According to CAM-B3LYP, InSc3Cd2O8 (R-3m) (remark: doubtful: it includes the strain energy of another functional's geometry) has an alloy formation enthalpy from the Fd-3m parent compounds CdIn2O4 and CdSc2O4 of 14.59 meV atom⁻¹.

According to CAM-B3LYP, InScCdO4 (Imma) (remark: doubtful: it includes the strain energy of another functional's geometry) has an alloy formation enthalpy from the Fd-3m parent compounds CdIn2O4 and CdSc2O4 of 19.56 meV atom⁻¹.